- Ni2FeGa(110) surface (Fm-3m), outermost layer Ni2FeGa, subsurface Ni2FeGa: r²SCAN surface energy per unit area 1.71 J/m2
- MgCd4Se5 (I-4), F replacing Se, 8g (0.1, 0.8, 0.76): r2SCAN+rVV10 with HSE06 band edges charge-state transition level (+1/-1) referenced to the VBM 1.74 eV, charge-state transition level (+1/-1) under the CBM 0.20 eV
- Be2Si2As3P (C2), C on As's site, site 4c at 0.25 0.26 0.77: r2SCAN with HSE06 band edges charge-state transition level (0/-1) referenced to the VBM 0.05 eV, charge-state transition level (0/-1) under the CBM 1.56 eV
- Al4SbAs3 (P-43m), Mg replacing Al, at the defect's most favorable μ limit: r2SCAN+rVV10 with HSE06 band edges (remark: further charges may be stable) defect formation enthalpy with the Fermi energy at midgap 0.75 eV
- 2H-moly disulfide (P63/mmc), C replacing S complexed with O replacing S: HSE06 (remark: C_S–O_S(0) has its parts in two layers) binding energy of the complex for (C_S-O_S)⁰ formed from C_S⁰ + O_S⁰ (positive if bound) 0.00 eV
- GdScCl6 (C2): r2SCAN+rVV10 E_exfol 10.0 meV/Å^2, E_exfoliation 48 meV per atom, single-layer ionization energy (IE) 8.56 eV, depth of the monolayer conduction band minimum below the vacuum level 4.24 eV
- LiNb10O18(011) surface (P21/c), outermost layer a half layer of Li2O2, subsurface NbO4: r²SCAN mean direction-averaged surface stress (tensile positive) -0.1 N/m
- Zr5Sn3S(0001) surface (P63/mcm), outermost layer Zr (out of Zr2S), subsurface Zr3Sn3 and, on the other side, outermost layer ZrS (out of Zr2S), subsurface Zr3Sn3: r²SCAN surface energy averaged over both terminations 1.52 J/m2, mean direction-averaged surface stress (tensile positive) 1.1 N/m
- cubic Laves phase TaCo2, single Co ↔ Ta site swap, charge: 0: r²SCAN energy cost of swapping two nearby atoms 0.91 eV
- ErMn4Al8(110) surface (I4/mmm), outermost layer 2 Mn, subsurface 2 Al and, on the other side, outermost layer 2 Al, subsurface 2 Al and ErMn2: r²SCAN surface energy averaged over both terminations 1.78 J/m2, mean direction-averaged surface stress (tensile positive) 0.8 N/m
- Cd2SnAs4(001) surface (Pnma), outermost layer 2 As, subsurface 2 Cd, from the bulk band edges: r2SCAN+rVV10 ionisation energy 4.75 eV
- aluminium nitride, Hf replacing Al: HSE06 (remark: further charges may be stable) zero-phonon line for hole capture in charge state 0 4.96 eV, Franck–Condon shift for hole capture at charge 0 0.97 eV, average phonon energy for hole capture in charge state 0 74 meV, lower limit of the Huang-Rhys parameter for hole capture at q = 0 13.1, classical barrier ΔE_b for non-radiative hole capture in the 0 charge state 4.12 eV, photoluminescence peak energy for radiative recombination of a valence-band hole with the defect in charge state 0 3.99 eV